- HfO₂(001) (monoclinic, aminated, 3.8 bridging NH₂ + 3.8 bridging OH per nm²), F atom (bonded to Hf of the surface; accepting an H bond from N; one of 2 alike) of reacted ClF3 (split into ClF (with no bond to the surface) and 2 × F (on Hf)), at a coverage of 0.95/nm²: HSE06 ΔSCF on r²SCAN+rVV10 geometries (remark: its lab check passed, but had no case like this; the surface is metastable, as it has a lower form; other products may be lower) F 1s binding energy (referenced to the vacuum level of the adsorbate-free surface, calibrated to one measured line) 687.94 eV